Computed values

With DFT (PBEsol), we obtain for hexagonal Re₃Co₃Pt₂ (P6̄m2) (strained +2.25% in shear between [112̄0] and [0001]) a net magnetic moment μ of 0.3 Bohr magnetons per atom. With DFT (PBE), we obtain for PbCoSO (Cmcm) a net magnetic moment μ of 0.7 Bohr magnetons per atom. Calculations on Cu2ZnSnO4 (P-3m1) with DFT (PBEsol) (remark: doubtful) yield a net magnetic moment μ of 0.1 Bohr magnetons per atom. Calculations on hexagonal GeV₄O₇ (P6₃) with r2SCAN meta-GGA yield a net magnetic moment μ of 0.8 Bohr magnetons per atom.